First-principles data

- BAl6P6Sb (R3m): PET-OMAD-S (machine-learned potential) wavenumber of the lowest-lying optical phonon at the Brillouin zone centre (negative if imaginary) 41.33 cm-1
- tetragonal CaVMnP2 (calcium vanadium manganese phosphide) (I-4m2, #119): rVV10 (remark: doubtful: it relaxed to a cell whose proportions differ from the given one's by over 8%) wavenumber of the lowest-lying optical phonon at the Brillouin zone centre (negative if imaginary) 131.9 cm-1